Calculated properties

At the r2SCAN meta-GGA level, Ba2La2O5 in P21/c, monoclinic shows a ΔHf of -3.34 eV atom⁻¹.
According to PET-OMat-S (machine-learned potential), Ca3CdZn2N2As2 in Pm has a ΔHf of -0.64 eV atom⁻¹.